DFT results

| Crystal | Symmetry | System | Functional | Remark | Result |
|---|---|---|---|---|---|
| an O vacancy near the interface of HfO2/SiO2 on Si(001) (model 2) | - | 1.1 Å into the amorphous HfO2 from interface 3, the second interface of SiO2 with HfO2, at a site bonded to 2 Hf + 1 Si, Fermi level at the VBM of Si, against O2 molecules | HISS | one site in one model; not checked against measurements | formation energy (q = +1) 6.10 eV; formation energy (q = 0) 6.00 eV |
| atomic N coadsorbed with 5.9 preadsorbed CH₃ per nm² on Ru(0001) | - | 1.02 nm² cell | optB88-vdW//rev-vdW-DF2 | the same calculation in rev-vdW-DF2 missed its lab check on clean surfaces | formation energy (reference species: NH₃(g), H₂(g)) -0.30 eV; ΔE_ads relative to the clean surface (positive = weaker adsorption) 0.08 eV |
| NHN/Ir(100) | - | - | rev-vdW-DF2 | this method missed its lab check | formation energy (reference species: NH₃(g), H₂(g)) 0.74 eV |
| a-In-Zn-O (In:Zn = 2:1) containing an O_i defect | - | at a site where it rests at charge 0 as a peroxide ion, with O bonded to In at 2.21 Å, In at 2.37 Å, and O bonded to In at 2.18 Å, In at 2.18 Å, Fermi level at the conduction band minimum, against ½O2 | HISS | a learned potential made the glass; not checked against measurements, and a related check on crystals missed; a single hole may be bound too weakly; one site in one model; includes a lasting rearrangement of the glass | defect formation energy, q = -1 0.40 eV |
| Ga on Hf's site near the interface of amorphous HfO2 on amorphous InGaZnO4 | - | 5.9 Å into the amorphous HfO2 from interface 2, at a site bonded to 7 O, Fermi level at the VBM of amorphous InGaZnO4, against α-Ga and hcp Hf | hybrid DFT (HSE06) | one site in one model; a hybrid's energy for a metal is a doubtful reference; not checked against measurements | formation energy (q = +1) 5.30 eV; formation energy (q = 0) 7.35 eV; formation energy (q = -1) 8.43 eV |
| atomic H adsorbed on Al/Rh-terminated RhAl(110) precovered with 3.0 AlCl per nm² | - | 1.01 nm² cell | RPBE//rev-vdW-DF2 | the same calculation in rev-vdW-DF2 missed its lab check on clean surfaces; the search may have missed a lower arrangement of the layer | reaction energy of formation from gaseous H₂ -0.28 eV; ΔE_ads relative to the clean surface (positive = weaker adsorption) 0.08 eV |
| a Ga vacancy near the interface of Al2O3 on In0.5Ga0.5As(110) | - | 1.0 Å into the In0.5Ga0.5As from interface 1, the upper (110) face of In0.5Ga0.5As against Al2O3, at a site bonded to 3 As + 1 O, Fermi level at the VBM of In0.5Ga0.5As, against α-Ga | HISS | one site in one model; includes a wider rearrangement of the stack; not converged with the cell's size; a hybrid's energy for a metal is a doubtful reference; not checked against measurements | formation energy (q = -1) 2.73 eV |
| Ga on Hf's site near the interface of amorphous HfO2 on amorphous InGa3Zn2O8 | - | 1.9 Å into the amorphous HfO2 from interface 1, at a site bonded to 6 O, Fermi level at the VBM of amorphous InGa3Zn2O8, against α-Ga and hcp Hf | hybrid DFT (HSE06) | one site in one model; a hybrid's energy for a metal is a doubtful reference; not checked against measurements | formation energy (q = 0) 6.95 eV; formation energy (q = -1) 8.47 eV |
| near-interface Ga vacancy, SiO₂ on (1-100) GaN | - | 3.4 Å into the GaN from interface 2, at a site bonded to 4 N, Fermi level at the VBM of GaN, against α-Ga | hybrid DFT (HSE06) | one site in one model; the defect moves or rebonds away from this site; a hybrid's energy for a metal is a doubtful reference; not checked against measurements | formation energy (q = +3) 5.12 eV; formation energy (q = +2) 6.01 eV |
| TiSi2 | Cmcm | neutral Ti vacancy, rich limits set by the pure elements or spontaneous vacancies, ignoring other compounds | DFT (r2SCAN) | not checked against measurements | formation energy under Ti-rich conditions 2.69 eV; formation energy under Si-rich conditions 1.27 eV |
| AlI₂ adsorbate on D0₂₃-type ZrAl₃(110), Al termination | - | - | r²SCAN+rVV10//rev-vdW-DF2 | the same calculation in rev-vdW-DF2 missed its lab check; some starts fell apart, so it may be short-lived | formation energy, ΔE_form, using solid Al, HI gas and H₂ gas as references -3.69 eV |
| O vacancy near the interface of SiO2 on Si3N4 (model 2) | - | 4.2 Å into the amorphous SiO2 from interface 1, at a site bonded to 2 Si, Fermi level at the VBM of amorphous Si3N4, against O2 molecules | DFT (r2SCAN) | one site in one model; not checked against measurements | formation energy (q = +2) 7.82 eV; formation energy (q = +1) 8.33 eV; formation energy (q = 0) 5.55 eV |
| interstitial F in amorphous InGaZnO4 of low density (5.24 g/cm³) | - | at a site where it rests at charge -1 as a fluoride ion, with F bonded to In at 2.16 Å, In at 2.18 Å, Fermi level at the conduction band minimum, against ½F2 | HISS | a learned potential made the glass; not checked against measurements; one site in one model | defect formation energy, q = -1 -3.93 eV |
| Ti(CH3)Cp2 adsorbed on Si-terminated TiSi(210) (axes b < c < a) | - | - | optB88-vdW//rev-vdW-DF2 | the same calculation in rev-vdW-DF2 missed its lab check | formation energy, ΔE_form, using solid Ti, CH₄ gas and H₂ gas as references 9.26 eV |
| SiHCl₂ adsorbed on Ni/Si-terminated NiSi(111) precovered with 0.6 iPr-dad per nm² | - | 1.54 nm² cell, iPr-dad: 1,4-diisopropyl-1,4-diazabutadiene | r²SCAN+rVV10//rev-vdW-DF2 | the same calculation in rev-vdW-DF2 missed its lab check on clean surfaces | E_f [HCl(g)/SiH₄(g)/H₂(g) reference] -2.97 eV |
| CH₃C(CH)NC(CH₂)NC(CH₂)CH₂ on η2-CuAl(001), Al/Cu termination, axes chosen so that b < c < a | - | - | RPBE//rev-vdW-DF2 | the same calculation in rev-vdW-DF2 missed its lab check | E_f [CH₄(g)/NH₃(g)/H₂(g) reference] 11.05 eV |